Simulation summary

Zn2GaO2N [Cmc21], interstitial H / r2SCAN, against HSE06's band edges / formation energy of interstitial H⁺ at the valence-band top: -0.84 eV
barium erbium gold telluride BaErAuTe$_3$ [Cmcm], H at an interstitial site (H$_\text{i}$) / the study of a defect (r2SCAN+rVV10, against HSE06's band edges) / formation energy of interstitial H⁺ at the valence-band top: 1.39 eV / defect's formation energy in mid-gap, under the growth that favours it: 1.77 eV
radium erbium gold selenide RaErAuSe$_3$ [Cmcm], H at an interstitial site (H$_\text{i}$) / the study of a defect (r2SCAN+rVV10, against HSE06's band edges) / formation energy of interstitial H⁺ at the valence-band top: 1.04 eV / defect's formation energy in mid-gap, under the growth that favours it: 2.02 eV
marcasite-type osmium ditelluride, H at an interstitial site (H$_\text{i}$) / r2SCAN, against HSE06's band edges / formation energy of interstitial H⁺ at the valence-band top: 0.86 eV
half-Heusler YAuSn [F-43m], H at an interstitial site (H$_\text{i}$) / r2SCAN, against HSE06's band edges / formation energy of interstitial H⁺ at the valence-band top: 1.66 eV
Ag$_2$CdSnSe$_3$S [Cm], H at an interstitial site (H$_\text{i}$) / r2SCAN+rVV10, against HSE06's band edges / formation energy of interstitial H⁺ at the valence-band top: 0.62 eV
bismuth triselenide (Bi$_2$Se$_3$) [C2/m], H at an interstitial site (H$_\text{i}$) / r2SCAN+rVV10, against HSE06's band edges / formation energy of interstitial H⁺ at the valence-band top: 0.14 eV
CdIn4As4Se [R3m], interstitial H / r2SCAN+rVV10, against HSE06's band edges / formation energy of interstitial H⁺ at the valence-band top: 0.99 eV
ScTeBr [Pmmn], H at an interstitial site (H$_\text{i}$) / r2SCAN+rVV10, against HSE06's band edges / formation energy of interstitial H⁺ at the valence-band top: 1.29 eV
MgCd3O4 [P-43m], interstitial H / r2SCAN, against HSE06's band edges / formation energy of interstitial H⁺ at the valence-band top: -1.38 eV